orthorhombic Gd2CrSbO7 (Imma, no. 74) / r2SCAN+U / shortest Sb–O bond length 1.97 Å / shortest Cr–O bond length 2.02 Å / shortest Gd–O bond length 2.20 Å
ZrFeRh4Zn2 (P4/mmm) / DFT-r2SCAN / shortest Fe–Rh bond length 2.60 Å / shortest Rh–Zn bond length 2.60 Å / shortest Zr–Rh bond length 2.70 Å
orthorhombic ScFe2SiC (Cmcm, no. 63) / DFT-r2SCAN / shortest Fe–C bond length 1.78 Å / shortest Fe–Si bond length 2.31 Å / shortest Sc–C bond length 2.45 Å
Mg8ZnIn5 (I-4) / DFT-r2SCAN / shortest Mg–Zn bond length 2.69 Å / shortest Mg–In bond length 2.90 Å
trigonal NaTlAu2Te2 (P-3m1, no. 164) / r2SCAN+rVV10 / shortest Au–Te bond length 2.70 Å / shortest Na–Au bond length 3.34 Å / shortest Tl–Te bond length 3.55 Å
orthorhombic Sc6Fe2Au (Immm, no. 71) / DFT-r2SCAN / minimum Fe–Fe interatomic distance 2.17 Å / shortest Sc–Fe bond length 2.62 Å / shortest Sc–Au bond length 2.85 Å
triclinic HgCd2PuO6 (P1, no. 1) / r2SCAN+U / shortest Pu–O bond length 1.95 Å / shortest Hg–O bond length 2.04 Å / shortest Cd–O bond length 2.19 Å
V4W5Mo (C2/m) / DFT-r2SCAN / shortest V–W bond length 2.63 Å / shortest W–Mo bond length 2.66 Å
tetragonal Y2MgPt4Si3 (P-4m2, no. 115) / DFT-r2SCAN / shortest Pt–Si bond length 2.33 Å / shortest Mg–Pt bond length 2.54 Å / shortest Y–Pt bond length 3.15 Å
monoclinic V4Ga3Al2 (C2/m, no. 12) / DFT-r2SCAN / minimum V–V interatomic distance 2.62 Å / shortest V–Al bond length 2.63 Å / shortest V–Ga bond length 2.68 Å
FrRh(SO4)2 (P-1) / DFT-r2SCAN / shortest S–O bond length 1.45 Å / shortest Rh–O bond length 2.02 Å / shortest Fr–O bond length 3.14 Å
Sr2HgP2 (Cmc21) / r2SCAN+rVV10 / shortest Hg–P bond length 2.61 Å / shortest Sr–P bond length 2.98 Å
tetragonal Fr4O5At (I4, no. 79) / r2SCAN+rVV10 / shortest O–At bond length 1.95 Å / shortest Fr–O bond length 3.00 Å
monoclinic Sr8RhZn2 (C2/m, no. 12) / r2SCAN+rVV10 / minimum Zn–Zn interatomic distance 2.67 Å / shortest Sr–Rh bond length 2.89 Å / shortest Sr–Zn bond length 3.20 Å
Ta7Ir6B8 (P6/m) / DFT-r2SCAN / minimum B–B interatomic distance 1.85 Å / shortest Ir–B bond length 2.29 Å / shortest Ta–B bond length 2.39 Å
Li3PaSn2Te6 (C2/m) / r2SCAN+rVV10 / shortest Pa–Te bond length 3.00 Å / shortest Li–Te bond length 3.01 Å / shortest Sn–Te bond length 3.12 Å
cubic Rb2CuRhCl6 (Fm-3m, no. 225) / DFT-r2SCAN / shortest Rh–Cl bond length 2.40 Å / shortest Cu–Cl bond length 2.48 Å / shortest Rb–Cl bond length 3.45 Å
monoclinic C12H12Br2N8 (C2/c, no. 15) / r2SCAN+rVV10 / shortest C–H bond length 1.08 Å / minimum N–N interatomic distance 1.31 Å / shortest C–N bond length 1.33 Å / minimum C–C interatomic distance 1.39 Å / shortest C–Br bond length 1.97 Å
orthorhombic Hg3S2 (Fdd2, no. 43) / r2SCAN+rVV10 / shortest Hg–S bond length 2.38 Å / minimum Hg–Hg interatomic distance 3.18 Å
orthorhombic Fe2Sn (Pnma, no. 62) / DFT-r2SCAN / minimum Fe–Fe interatomic distance 2.53 Å / shortest Fe–Sn bond length 2.69 Å
tetragonal CsKPbCl4 (I4mm, no. 107) / r2SCAN+rVV10 / shortest Pb–Cl bond length 2.76 Å / shortest K–Cl bond length 3.06 Å / shortest Cs–Cl bond length 3.26 Å
cubic Fr2TlAgI6 (Fm-3m, no. 225) / r2SCAN+rVV10 / shortest Ag–I bond length 2.92 Å / shortest Tl–I bond length 3.03 Å / shortest Fr–I bond length 4.21 Å
trigonal RbSnVCl6 (P312, no. 149) / r2SCAN+U+rVV10 / shortest V–Cl bond length 2.40 Å / shortest Sn–Cl bond length 2.81 Å / shortest Rb–Cl bond length 3.22 Å
orthorhombic Zr2Ru5Si3 (Cmc21, no. 36) / DFT-r2SCAN / shortest Ru–Si bond length 2.35 Å / shortest Zr–Si bond length 2.72 Å / shortest Zr–Ru bond length 2.78 Å
orthorhombic BaCaGa2 (Pnma, no. 62) / DFT-r2SCAN / minimum Ga–Ga interatomic distance 2.54 Å / shortest Ca–Ga bond length 3.06 Å / shortest Ba–Ga bond length 3.50 Å
tetragonal LaFeRuP2 (I-4m2, no. 119) / DFT-r2SCAN / shortest Fe–P bond length 2.26 Å / shortest Ru–P bond length 2.26 Å / shortest La–P bond length 3.21 Å
triclinic Pd7In2Ga2 (P-1, no. 2) / DFT-r2SCAN / shortest Pd–Ga bond length 2.50 Å / shortest Pd–In bond length 2.65 Å
Zr4Al11Si (Pmmm) / DFT-r2SCAN / shortest Zr–Si bond length 2.79 Å / shortest Zr–Al bond length 2.80 Å / minimum Al–Al interatomic distance 2.82 Å
cubic ZrVZn4 (F-43m, no. 216) / DFT-r2SCAN / minimum Zn–Zn interatomic distance 2.53 Å / shortest V–Zn bond length 2.97 Å / shortest Zr–Zn bond length 2.97 Å
rhombohedral Ba3PbRhO6 (R-3c, no. 167) / DFT-r2SCAN / shortest Rh–O bond length 2.06 Å / shortest Pb–O bond length 2.45 Å / shortest Ba–O bond length 2.76 Å
orthorhombic Au8Zn3Al2 (Cmmm, no. 65) / DFT-r2SCAN / shortest Au–Al bond length 2.62 Å / shortest Au–Zn bond length 2.65 Å
tetragonal Cs3CuBr5 (I422, no. 97) / r2SCAN+U+rVV10 / shortest Cu–Br bond length 2.38 Å / shortest Cs–Br bond length 3.54 Å